Calculated properties

With detailed balance with unit sticking on RPBE//rev-vdW-DF2, we obtain for TiCl4 adsorbed on Si-terminated TiSi(210) (axes b < c < a) (remark: the same calculation in rev-vdW-DF2 missed its lab check on binding energies) a log10(kd/s⁻¹) for desorption at 200 °C of 9.8, a log10(kd/s⁻¹) for desorption at 300 °C of 11.0 and a log10(kd/s⁻¹) for desorption at 400 °C of 11.9.
Calculations on an O atom (bonded to 1 In and 2 Ga at 1.89 to 2.03 Å) in amorphous indium-gallium oxide (1:1 In:Ga) (melt-quench model no. 3, without defects) with HSE06 on r2SCAN geometries (remark: such values missed their lab check; a learned potential made the glass) yield a ¹⁷O NMR quadrupolar coupling parameter C_Q of 6.54 MHz.
With r2SCAN, we obtain for a Si-for-Zn substitution (SiZn) in wurtzite OZn (charge +2, atom: Zn with 4 O at 1.94 to 2.14 Å, 3.3 Å from the defect) a ground-state partial charge on zinc from Bader analysis of 1.28 e and a Zn Bader charge variation ΔQ with respect to the perfect lattice of 0.01 e.
Calculations on a freestanding 1.75-nm-thick (0001)-oriented thin film of hexagonal MoP (P-6m2, #187) (11-layer slab, P-terminated on both sides) with PBEsol on rescaled r2SCAN geometries yield a N(EF) of 0.520 states/(eV atom).
Calculations on the aqueous oxidation of the Si-Ge bond of SiH3-GeH3 (a cluster model of SiGe) by peracetic acid (3 further explicit waters, etchant at 1 mol/L, one-step oxidation) with ωB97M-V/SMD//B3LYP-D4 (remark: this method missed its lab check; ωB97M-V's barriers for Ge and SiGe are far above those from measured etch rates) yield a free energy of activation ΔG_act (25 °C, max. rise from reactants or any prior minimum) of 114.9 kJ mol⁻¹, a base-10 logarithm of the per-bond Eyring rate in s⁻¹ at 25 °C and an etchant concentration of 1 mol L⁻¹ of -7.3 and a log10 of the dilute-limit bimolecular TST rate constant per bond in M⁻¹ s⁻¹ at 25 °C of -7.3.
With r2SCAN, we obtain for an O atom (bonded to 1 In, 1 Ga and 1 Zn at 1.82 to 2.08 Å) in amorphous InGaZnO4 generated with a cooling rate of 3 K/ps (melt-quench model no. 8, without defects) (remark: such values missed their lab check; a learned potential made the glass) a ¹⁷O NMR quadrupolar coupling parameter C_Q of 5.58 MHz and an asymmetry parameter of the nuclear quadrupole interaction of 0.06.
Calculations on an O atom (in C4H10AlO; bonded to C and Al) of the adsorbed product of the step Si-H* + AlMe2(OiPr) → Si-AlMe(OiPr)* + CH4 on Si(100)-(2×1):H with H–Si–Si–H dimers (0.85 nm⁻² coverage) with HSE06 ΔSCF on r2SCAN+rVV10 geometries (remark: not checked against measurements; the product may have lower forms) yield an O 1s core-level shift with respect to O bound to C and Al in gaseous dimethylaluminum isopropoxide of -1.04 eV.
Calculations on monoclinic (P21/c) ZrO2 with Lu on 3.12% of the cation sites and Nb on 3.12% of the cation sites (stress-free, one quasi-random Zr30LuNbO64 cell) with PBEsol (remark: not checked against measurements) yield a mean optical dielectric constant of 5.34.
With RPBE//rev-vdW-DF2, we obtain for Ru(10-15) with adsorbed N2H4 (remark: the same calculation in rev-vdW-DF2 missed its lab check on binding energies) a harmonic Gibbs free energy of adsorption at 10 Pa and 200 °C of 0.08 eV, a harmonic Gibbs free energy of adsorption at 10 Pa and 300 °C of 0.33 eV and a harmonic Gibbs free energy of adsorption at 10 Pa and 400 °C of 0.58 eV.
With harmonic transition-state theory on r2SCAN+rVV10//rev-vdW-DF2, we obtain for the step in which adsorbed CH3N(CH2)CH3 and adsorbed O react to give adsorbed CH3N(CH2)CH2 and adsorbed OH on Mo(110) (remark: the same calculation in rev-vdW-DF2 missed its lab check on barriers) a base-10 logarithm of the per-site forward rate constant in s⁻¹ at 200 °C and unit coverages of -0.5, a base-10 logarithm of the per-site forward rate constant in s⁻¹ at 300 °C and unit coverages of 1.7, a base-10 logarithm of the per-site forward rate constant in s⁻¹ at 400 °C and unit coverages of 3.3 and a log₁₀(k_−1/s⁻¹), reverse step, per site with θ = 1 for each reacting adsorbate, T = 300 °C of 6.4.
Calculations on a Zn atom (bonded to 4 O; 3.16 Å from the defect) at interstitial H (charge +1; as a hydroxyl; nearest metals Zn at 2.3 Å, In at 2.6 Å, In at 2.8 Å, In at 2.9 Å and Zn at 3.2 Å) in amorphous In-Zn oxide (In:Zn = 1:2) with r2SCAN (remark: not checked against measurements; a learned potential made the glass; without the cell's charged background, about 0.2 eV higher per unit of positive charge; with the core hole its sign may differ) yield a Zn 1s binding energy shift without final-state effects, relative to the Zn average in the defect-free film of 0.31 eV and a ΔEB(Zn 1s, initial state) with respect to the same site in the defect-free cell of 0.27 eV.
With HSE06, we obtain for a Co-for-In substitution (CoIn) in bixbyite In2O3 (most stable geometry for each charge state) (remark: the supercell may bias an open shell's anisotropy; not checked against measurements) a defect level E(+1/0) − Ev, hydrostatic strain with ΔV/V₀ = -1.5% of 0.974 eV, a defect level E(+1/0) − Ev, hydrostatic strain with ΔV/V₀ = +1.5% of 0.840 eV, a defect level (+1/0) above Ev with -2% biaxial strain in the (001) plane, in the energetically preferred orientation of 0.944 eV, a defect level (+1/0) above Ev with +2% biaxial strain in the (001) plane, in the energetically preferred orientation of 0.766 eV, a defect level E(+1/0) − Ev in the most stable orientation, uniaxially stressed along [110] to -1% strain of 0.917 eV and a defect level E(+1/0) − Ev in the most stable orientation, uniaxially stressed along [110] to +1% strain of 0.893 eV.
With RPBE on rescaled r2SCAN geometries, we obtain for a free-standing 1.24 nm thick (111) film of Cu (Fm-3m) (6 atomic layers, with 9 O atoms/nm² adsorbed in an ordered layer on the top face, 300 K, current along [10-1]) (remark: not checked against measurements; functionals differ widely on its moments) a Sharvin conductance per width GSh/W at a Fermi-level offset of -0.2 eV of 12.0 G₀/nm, a Sharvin conductance per width GSh/W at a Fermi-level offset of -0.1 eV of 12.4 G₀/nm, a Sharvin conductance per width GSh/W at a Fermi-level offset of +0.1 eV of 12.4 G₀/nm and a Sharvin conductance per width GSh/W at a Fermi-level offset of +0.2 eV of 13.5 G₀/nm.
With PBE0-D3(BJ)//ωB97X-D3(BJ), we obtain for the reaction Co(SiCl3)(CO)(g) + e⁻ → Co(SiCl3)⁻(g) + CO(g) (remark: not checked against measurements; a ground state's spin is unsure) a 0 K thermochemical limit for the reaction of -0.12 eV.
With HSE06, we obtain for wurtzite AlN co-doped with Ca (8.33% of cation sites) and Hf (8.33% of cation sites) (fully relaxed, single Al40Ca4Hf4N48 SQS, single domain) (remark: the same calculation in r2SCAN+rVV10 missed its lab check) a piezoelectric charge constant d33 of 9.1 pm/V, a piezoelectric charge constant d31 of -3.6 pm/V, a piezoelectric charge constant d15 of -3.3 pm/V and a clamped-film piezoelectric coefficient d33,f along c of 6.08 pm/V.
Calculations on the gas-phase DI channel e⁻ + ZrF(OH)3 → 2e⁻ + Zr(OH)3⁺ + F with ωB97M-V//ωB97X-D3(BJ) (remark: not checked against measurements) yield a 0 K thermochemical limit for the reaction of 13.02 eV.